Simulation summary

crystal & space group & case & theory & remark & result \\
\hline
AlLiKCsH$_{6}$ & F-43m & - & GGA-PBEsol & - & mean electron effective mass 0.46 m_e \\
Ni$_{3}$CuIrTa & R3m & - & WC & doubtful: it includes the strain energy of another functional's geometry & energy of mixing from TaIrCu4 and TaIrNi4 in the F-43m structure 11.06 meV/atom \\
GaS & R-3m & Ga-site Te (TeGa), 1-in-14 replacement & PET-OMat-S+D3(BJ) (machine-learned potential) & - & substitution energy 3.24 eV \\
NpSeO5 & - & Sc substituting for Np in a sheet, 1 in 4 & SOGGA & - & electron affinity 6.58 eV \\
RuMgAs & P-62m & - & GGA-PBEsol & - & density of states within about 0.2 eV of the Fermi level 0.408 states/eV per atom; shear modulus (Hill average) 58.88 GPa; Young's modulus (Hill average) 155.6 GPa; elastic constant C11 248.6 GPa; elastic constant C12 101.0 GPa; elastic constant C13 114.6 GPa \\
ZnAgY$_{4}$ & P4/mmm & neutral Y vacancy defect (VY) (next to 4 Zn), 24-atom supercell, referenced to the pure elements & DFT-LDA & doubtful: it includes the strain energy of another functional's geometry & formation energy 2.16 eV \\
AlVLa$_{3}$S$_{7}$ & P6$_{3}$ & neutral S vacancy defect (Va$_\text{S}$) (site 1 of 3), periodic cell with 24 atoms & r2SCAN meta-GGA & not the ground state & mean outward shift of the defect site's first shell of neighbours -0.357 Å; largest shift of a host atom 0.357 Å \\
Sn$_{3}$Ge$_{4}$ & R-3m & Ge-site Ga (GaGe) (site 2 of 4), 1-in-24 replacement & GGA-PBEsol & doubtful: it relaxed to a cell whose proportions differ from the given one's by over 8% & density of states within about 0.4 eV of the Fermi level 0.130 states/eV per atom \\
Au$_{3}$Rb$_{5}$O$_{2}$(100) surface & Pbam & 14.6 Å slab & AM05 & - & ionization energy 2.34 eV \\
InAgNi$_{2}$ & P-6m2 & In-site Zn (ZnIn) (9-fold site), 1-in-9 replacement & GGA-PBEsol & - & density of states within about 0.4 eV of the Fermi level 0.975 states/eV per atom \\
BaAl2Se2Te2 & Cccm & neutral Al vacancy, 28-atom cell & HSE06 hybrid DFT & - & computed widest gap near the Fermi level 0.879 eV; computed gap between filled and empty levels 0.854 eV; net spin moment of the cell 1 μB; largest spin moment on one atom 0.291 μB \\
BaSr3O4 & Amm2 & - & HSE06 hybrid DFT & - & mean distance from Sr to its 4 nearest neighbours 2.429 Å \\
1T-SiTe$_{2}$ & - & - & rSCAN & - & density of states within about 0.4 eV of the Fermi level 0.393 states/eV per atom \\
L12 Ni$_{3}$Pt & Pm-3m & Ni-site Fe (FeNi), 1-in-24 replacement & GGA-PBEsol & - & substitution energy -0.39 eV \\
BaMgY2O5 & Immm & (100) surface, 7.5 Å film & HSE12 & - & electron affinity 1.17 eV \\
MgCaBa & I4mm & Mg-site Ag (AgMg), 1-in-9 replacement & HSE06 hybrid DFT & - & substitution energy -0.30 eV \\